## La2IrAu [P21/m]
DFT (r2SCAN) results
bulk modulus B: 74 GPa

## TmPt2Si [Pnma]
DFT (r2SCAN) results
Fermi-level density of states: 0.34 per eV per atom

## Sr5Ta4O15 [P-3c1]
DFT (r2SCAN) results
elastic shear modulus: 72.7 GPa
elastic modulus: 186 GPa
Poisson coefficient: 0.28
crystal density: 7.27 g/cm^3
bulk modulus (K): 135 GPa
universal anisotropy: 0.29

## Ti2CrAu [P4/mmm]
DFT (r2SCAN) results
mean Bader effective charge Q_B of Ti: 1.14 e
mean Bader effective charge Q_B of Cr: -0.85 e
mean Bader effective charge Q_B of Au: -1.44 e

## TlPbNpBr6 [Cc]
r2SCAN+rVV10 results
electron effective mass m_e* along the b direction: 14 m_0
electron effective mass along [100]: 25 m_0

## Pd9PtSn2 [P4/mmm]
DFT (r2SCAN) results
Sn 5p orbital occupancy per atom: 2.4
occupied Sn 5p band center relative to the Fermi level: -4.34 eV

## Rb4KTl3Cl8 [R-3m]
hybrid DFT (HSE06) results
calculated band gap with SOC: 4.58 eV

## Sc2ZrGa2 [P4/mbm]
DFT (r2SCAN) results
free-carrier plasma energy without interband screening: 3.77 eV
smallest eigenvalue of the unscreened plasma frequency tensor: 2.53 eV
energy of the lowest-lying plasmon: 15.07 eV
−Re(ε)/Im(ε) at a wavelength of 633 nm: 0.16
opaque-surface solar absorptance α_sol: 46 %
luminous transmittance T_lum for a 10 nm thin film: 39 %

## Cu2ZnMnTe4 [I-42m]
hybrid DFT (HSE06) results
calculated electronic band gap: 0.00 eV

## Sr3Ag4Sb4 [Immm]
r2SCAN+rVV10 results
mean interband ε″ (800–2500 nm): 5.9

## V7O13 [P1]
r2SCAN+U results
N_v at 300 K: 1.5e+20 per cm³
valence-band separation E_v1 − E_v2 within the VBM spin channel: 0.06 eV
depth of the opposite-spin valence-band top below the VBM: 1.93 eV

## LiPb2GaCl6 [R3]
DFT (r2SCAN) results
r²SCAN energy gap without spin-orbit interaction: 3.24 eV

## ordered Hf0.5Zr0.5Ag2 [P4/mmm]
DFT (r2SCAN) results
450 nm reflectance: 50 %
550 nm reflectance: 54 %
633 nm reflectance: 55 %
650 nm reflectance: 55 %

## Ba2CaCo2O6 [R-3m]
r2SCAN+U shifted to the HSE06 gap results
energy at which direct absorption first reaches 1 per micrometre: 3.63 eV
calculated absorption onset energy minus bandgap: 0.09 eV
energy at which direct absorption first reaches 10 per micrometre: 4.04 eV
optical absorption coefficient for vertical transitions at a wavelength of 589 nm: 0.00 per μm
theoretical maximum power conversion efficiency of a 0.5 μm thick solar cell from direct absorption: 0.7 %

## Nb3Ru [P4/mmm]
DFT (r2SCAN) results
bulk modulus B: 215 GPa

## HfMnCo4 [F-43m]
DFT (r2SCAN) results
Hf-projected spin moment magnitude from a calculation with spin-orbit coupling: 0.34 μB
Mn-projected spin moment magnitude from a calculation with spin-orbit coupling: 3.76 μB
Co-projected spin moment magnitude from a calculation with spin-orbit coupling: 1.72 μB
total spin moment M_spin with spin–orbit coupling (SOC): 9.52 μB per formula unit

## Ba2LaFe3O8 [P4/mmm]
r2SCAN+U results
magnetic moment: 0.00 μB/atom

## SrLaRu2O6 [Pmn21]
DFT (r2SCAN) results
saturation magnetization: 0.28 T
spin polarization of the density of states at the Fermi level: -100 %

## CoNi15Zn4 [P4/mmm]
DFT (r2SCAN) results
minimum Co–Ni interatomic distance: 2.45 Å
distance between nearest nickel atoms: 2.45 Å
minimum Ni–Zn interatomic distance: 2.49 Å

## Ca8Si11 [Imm2]
hybrid DFT (HSE06) results
calculated electronic band gap: 0.00 eV

## Pd13P2 [P-1]
DFT (r2SCAN) results
(ρλ)_max (worst transport axis): 24.1 ×10⁻¹⁶ Ω m²

## HgSb2 [P-3m1]
r2SCAN+rVV10 results
stiffness coefficient c11: 66.9 GPa
stiffness coefficient c12: 10.8 GPa
stiffness coefficient c13: 25.2 GPa
stiffness coefficient c33: 42.1 GPa
stiffness coefficient c44: 18.1 GPa
stiffness coefficient c14: -12.9 GPa

## C28H22CuN8O6 [P-1]
r2SCAN+rVV10 results
volume per atom: 9.3 A^3/atom

## Hf2Mn2In [Cmmm]
DFT (r2SCAN) results
magnetic moment: 0.00 μB/atom